Calculated properties

PBEsol run on Te8Se (C2), (100) surface, 11.1 Å film finished: surface energy γ = 0.20 J/m²
SevenNet-l3i5 (machine-learned potential) run on GeSiCSn (P3m1), (11-20) surface, t_film = 3.7 Å finished: surface energy γ = 0.81 J/m²
PBEsol+D3 run on MgCd4Se5 (R3m), (11-20) surface, t_film = 8.7 Å (remark: doubtful: it includes the strain energy of another functional's geometry) finished: surface energy γ = 0.55 J/m²
PET-MAD-S 1.6 (machine-learned potential) run on hexagonal trisodium phosphide (P6_3/mmc), (0001) surface, t_film = 13.2 Å finished: surface energy γ = 0.38 J/m²
PBEsol run on B1 magnesium monoxide, (110) surface, t_film = 6.0 Å (remark: doubtful: it includes the strain energy of another functional's geometry) finished: surface energy γ = 2.26 J/m² [measured: MgO (Fm-3m): mean surface energy 1 J/m² (298 K, in vacuum)]
PBEsol run on monoclinic cobalt monogermanide, (100) surface, t_film = 17.0 Å finished: surface energy γ = 2.02 J/m²
MACE-MPA-0 (machine-learned potential) run on titanium diantimonide (TiSb2) (I4/mcm), (101) surface, t_film = 10.8 Å finished: surface energy γ = 0.81 J/m²
PBEsol run on silver diphosphide (AgP2) (P2_1/c), (001) surface, t_film = 14.2 Å finished: surface energy γ = 1.10 J/m²
PW91 run on WGeSi (Cmcm), (001) surface, 6.9 Å film (remark: doubtful: it includes the strain energy of another functional's geometry) finished: surface energy γ = 1.81 J/m²
PBE run on rutile hafnium(IV) oxide (P4_2/mnm), (001) surface, t_film = 8.0 Å (remark: doubtful: it includes the strain energy of another functional's geometry) finished: surface energy γ = 2.00 J/m²
LDA run on MgZnSe2 (P6_3mc), (10-10) surface, t_film = 10.8 Å (remark: doubtful: it includes the strain energy of another functional's geometry) finished: surface energy γ = 0.64 J/m²
PBE run on NiAs-type lanthanum monoiodide, (11-20) surface, t_film = 9.9 Å finished: surface energy γ = 0.56 J/m²
PBEsol run on WRuO4 (Cmmm), (010) surface, t_film = 3.4 Å finished: surface energy γ = 0.91 J/m²
revPBE run on fluorite-type CoSi2 (Fm-3m), (110) surface, 9.4 Å film (remark: doubtful: it includes the strain energy of another functional's geometry) finished: surface energy γ = 1.57 J/m²
PBE run on GeSnO4 (Cmmm), (010) surface, 10.0 Å film finished: surface energy γ = 1.01 J/m²
PBE run on YZnAsO (P4/nmm), (100) surface, t_film = 4.0 Å finished: surface energy γ = 0.68 J/m²
PBEsol+D3 run on In2AlP2As (P3m1), (11-20) surface, t_film = 8.3 Å (remark: doubtful: it includes the strain energy of another functional's geometry) finished: surface energy γ = 0.87 J/m²
LDA run on Mo2CoNi (Pmmm), (110) surface, 4.3 Å film finished: surface energy γ = 2.96 J/m²
MACE-MPA-0+D3(BJ) (machine-learned potential) run on gamma-Y2Si2O7 (P21/c), (010) surface, 16.2 Å film finished: surface energy γ = 1.29 J/m²
PBE run on PtCuAl3 (P3m1), (11-20) surface, 6.4 Å film finished: surface energy γ = 1.19 J/m²
PW91 run on YSc2In2N5 (Imm2), (010) surface, t_film = 4.6 Å (remark: doubtful: it includes the strain energy of another functional's geometry) finished: surface energy γ = 0.81 J/m²
PET-MAD-S 1.6 (machine-learned potential) run on ZnSnN2 (Pca21), (100) surface, 11.8 Å film finished: surface energy γ = 1.38 J/m²
PBE run on HfZrNbN3 (I4mm), (110) surface, 4.5 Å film (remark: doubtful: it includes the strain energy of another functional's geometry) finished: surface energy γ = 1.29 J/m²
PET-OMat-S (machine-learned potential) run on TaW2Mo (C2/c), (001) surface, t_film = 9.0 Å finished: surface energy γ = 2.94 J/m²
PBEsol run on ScAlN2 (R-3m), (10-10) surface, 3.5 Å film (remark: doubtful: it includes the strain energy of another functional's geometry) finished: surface energy γ = 2.50 J/m²
MACE-MPA-0 (machine-learned potential) run on TaN (P-62m), (10-10) surface, 12.0 Å film finished: surface energy γ = 1.73 J/m²
PW91 run on SeS (P4/mmm), (001) surface, 16.5 Å film (remark: doubtful: it includes the strain energy of another functional's geometry) finished: surface energy γ = -0.04 J/m²
optB86b-vdW run on L12 MnPt3 (Pm-3m), (111) surface, t_film = 11.2 Å (remark: doubtful: it includes the strain energy of another functional's geometry) finished: surface energy γ = 2.06 J/m²
SCAN run on beta-Si3N4 (P63/m), (0001) surface, 4.4 Å film (remark: doubtful: it includes the strain energy of another functional's geometry) finished: surface energy γ = 3.19 J/m² [measured: Si3N4 (phase not stated): mean surface energy 1.8 J/m² (powder, clean, not oxidised)]
PET-OMAD-S (machine-learned potential) run on Cd2STe (R3m), (11-20) surface, t_film = 6.7 Å finished: surface energy γ = 0.28 J/m²
PBE run on δ-AuSn (P63/mmc), (11-20) surface, 6.5 Å film finished: surface energy γ = 0.77 J/m²
r2SCAN run on TaNbAsP (Imm2), (100) surface, t_film = 6.7 Å finished: surface energy γ = 2.49 J/m²